Computed values

H-Si(111) surface with each top Si atom singly terminated, etch step (*Si)GeHCl2 + H2O(g) → *SiH + GeHCl2(OH)(g) (H2O breaking the last Ge-Si back bond), simulation cell of 1.15 nm² | HSE06-D3(BJ)//r2SCAN+rVV10 (remark: r2SCAN+rVV10 missed its lab check on barriers) | intrinsic activation barrier (referenced to the adsorbed reactants): 2.11 eV | barrier height relative to the separated reactants: 1.87 eV | reverse activation energy relative to the adsorbed products: 1.64 eV
methylated amorphous SiO2 (a model of SiOCH), with 2.8 Si-CH3 and 1.4 OH per nm², carrying the product of Ru(chd)(CO)3 → Ru(chd)(CO)2* + CO, reaction Ru(chd)(CO)2* + H2 → Ru(chd)(CO)2(H2) (which leaves the surface), A = 1.45 nm² per cell | ωB97M-V//r2SCAN+rVV10 (remark: not checked against measurements; one patch of a glass that a learned potential made; the slab may have a lower form) | ΔE‡ (from the adsorbed state): 0.40 eV | TS energy relative to separated reactants: 0.30 eV | ΔEr for forming the adsorbed products from the non-interacting reactants: -0.41 eV | reaction energy to the fully separated products, referenced to the separated reactants: 0.17 eV | reaction energy for desorption of the gaseous product: 0.59 eV